First-principles data

low-cristobalite SiO2(101) carrying 4.9 single (Q³) SiOH groups per 100 Å², reaction Si-O-H* + Ti(OMe)4 → Si-O-Ti(OMe)3* + MeOH (next cycle's ligand exchange; following O-H* + SiCl4 → O-SiCl3* + HCl and then O-SiCl3* + H2O → O-SiCl2(OH)* + HCl and then O-SiCl2(OH)* + H2O → O-SiCl(OH)2* + HCl and then O-SiCl(OH)2* + H2O → O-Si(OH)3* + HCl; the grafted Si is bonded to one O of the surface), A_cell = 1.63 nm² by r²SCAN+rVV10 => ZPVE correction to ΔE‡ referenced to the adsorbed reactants -0.11 eV, ZPE correction to the TS energy (relative to separated reactants) -0.08 eV, ZPE contribution to the adsorption energy of the intact reactant 0.02 eV, zero-point energy correction to the reaction energy (separated reactants to separated products) -0.03 eV
α-AlF3(01-12) with one added AlF3 unit, ligand transfer F* + BCl3 → Cl* + BFCl2, which hands Cl to the added Al atom (originally bonded to 5 F; already with 1 Cl in place of as many F), 1.92 nm² cell by r²SCAN+rVV10 (remark: the saddle may be that of another motion) => ZPE correction to E_a (from the adsorbed state) -0.01 eV, ZPE correction to the transition-state energy (vs. separated reactants) 0.02 eV
bare Cu(111) facet, reaction SiH3(NiPr2) → SiH3* + NiPr2* (dissociative adsorption), in-plane supercell area 0.88 nm² by r²SCAN+rVV10 => zero-point vibrational contribution to the activation energy out of the adsorbed precursor state -0.06 eV, ZPE correction to the transition state energy, referenced to the separated reactants -0.13 eV, change in zero-point energy on adsorption, before reaction -0.07 eV, zero-point correction to ΔE_rxn, from the separated reactants to the product -0.15 eV
sphalerite-type ZnS(110) with one H2S per topmost Zn, of which one third are split into SH and H, etch step *Zn + *SH + HCl(g) → *Zn-Cl + H2S(g) (HCl turning SH into H2S), 1.22 nm² slab cell by r²SCAN+rVV10 (remark: the reference surface relaxed to a lower form) => ZPE correction to E_a (from the adsorbed state) 0.01 eV, ZPE correction to the transition-state energy (vs. separated reactants) 0.05 eV, ZPVE correction to the adsorption energy before reaction 0.04 eV, zero-point energy correction to the reaction energy, from separated reactants to separated products 0.00 eV
Ge(111), with one H on each top Ge atom, etch step (*Ge)GeF3 + H2O(g) → *GeH + GeF3(OH)(g) (H2O breaking the last Ge-Ge back bond; once the site has reacted with 2 HF), 1.25 nm² cell by r²SCAN+rVV10 => barrier ZPE correction (referenced to the adsorbed initial state) -0.17 eV, zero-point energy correction to the TS energy with respect to the isolated reactants -0.12 eV, change in zero-point energy upon adsorption, before reaction 0.06 eV
TiN(111), with a full layer of O in the places of the next N, and H on one O in three, reaction O-H* + Si2Cl6 → O-Si(SiCl3)Cl2* + HCl (first ligand exchange; SiCl3 = trichlorosilyl), 0.93 nm² cell by r²SCAN+rVV10 => zero-point vibrational contribution to the activation energy out of the adsorbed precursor state -0.02 eV, ZPE correction to the transition state energy, referenced to the separated reactants -0.01 eV, change in zero-point energy on adsorption, before reaction 0.02 eV, zero-point energy correction to the reaction energy from the separated reactants to the separated products -0.12 eV
clean (10-10)-oriented AlN surface, reaction AlCl3(g) → AlCl2* + Cl* (dissociative adsorption; AlCl2 goes to the N atom and Cl to the Al atom) at two top atoms that face each other across a trough (bare Al and bare N), A_cell = 1.23 nm² by r²SCAN+rVV10 => ZPVE correction to ΔE‡ referenced to the adsorbed reactants -0.01 eV, ZPE correction to the TS energy (relative to separated reactants) 0.01 eV, ZPE contribution to the adsorption energy of the intact reactant 0.02 eV, zero-point-energy change from the separated reactants to the product 0.01 eV
bare β-Si3N4(0001), reaction AlMe2* → AlMe* + Me* (further dissociation; following AlMe3 → AlMe2* + Me*; the grafted Al is bonded to three N and one Si of the surface), A_cell = 1.50 nm² by r²SCAN+rVV10 (remark: a ligand had already left the adsorbed group, unlike in the equation; the starting fragment isn't quite the equation's) => zero-point-energy contribution to the activation barrier -0.03 eV, zero-point correction to the reaction energy 0.03 eV